Simulation summary

rVV10 run on PdPtSn₂S₈ (P1̄), (100) biaxial strain, ε = +2.4% finished: calculated E_gap = 0.29 eV
HSE06 hybrid DFT run on V₂Ga₃ (C2/m) finished: mean atomic volume = 14.3 Å³ per atom
GGA-PBEsol run on Ga3B2Sb5 (Imm2) finished: lowest Γ-point phonon frequency excluding acoustic modes (imaginary reported as negative) = 45.27 1/cm
DFT-LDA run on TaFe2Al (Fm-3m), on the lattice of VFe2Al finished: maximum spin magnetic moment on a single atom = 0.000 μB
HSE06 hybrid DFT run on K₃F₂Br (Immm), +1.5% [100] uniaxial strain finished: lowest Γ-point phonon frequency excluding acoustic modes (imaginary reported as negative) = 47.31 1/cm
r2SCAN meta-GGA run on ordered In₀.₅Al₀.₅P (I4̄2d) (remark: without LO-TO splitting) finished: ω_max(Γ) = 439 1/cm
BEEF-vdW run on MoCu₄ (R3̄m) finished: ΔHf = 0.16 eV atom⁻¹
PET-OMat-S (machine-learned potential) run on KMg₂Cd₂As₃ (R3̄m) finished: mean atomic volume = 26.5 Å³ per atom